First-principles data

Q: What does r2SCAN+SOC give for ordered Ta3.5Nb0.5CN [#6] ((010) biaxial strain, ε_∥ = -3.6%, ε_⊥ = 0)?
A: The density of states within about 0.4 eV of the Fermi level is 0.335 states/eV per atom.

Q: What does PBEsol give for Ge2Si4C [Cm] (-3% biaxial strain in the (010) plane)?
A: The density of states within about 0.4 eV of the Fermi level is 0.089 states/eV per atom.

Q: What does r²SCAN give for rhombohedral B13N2?
A: The density of states within about 0.4 eV of the Fermi level is 0.179 states/eV per atom.

Q: What does PBE give for NiSi (nickel monosilicide) [#65]?
A: The density of states within about 0.4 eV of the Fermi level is 0.366 states/eV per atom.

Task: estimate the PBE result for Ni7AuIn4 [#187] (pressurized to 8 GPa).
Answer: density of states within about 0.4 eV of the Fermi level 0.644 states/eV per atom

Q: What does PBE give for B4Al4N5P3 [#6]?
A: The density of states within about 0.4 eV of the Fermi level is 0.138 states/eV per atom.

Task: estimate the PBEsol result for Fe3CoNi8 [#47] (-0.75% equibiaxial strain in (100)).
Answer: density of states within about 0.4 eV of the Fermi level 0.838 states/eV per atom, spin polarisation near the Fermi level -53.89 %, largest spin moment on one atom 2.794 μB, energy relative to the unstrained cell 1.093 meV/atom and mean in-plane stress, positive in tension -2.255 GPa

Q: What does RPBE give for CoCuAl4O8 [#216] (remark: doubtful)?
A: The density of states within about 0.4 eV of the Fermi level is 0.327 states/eV per atom and the spin polarisation near the Fermi level is -91.44 %.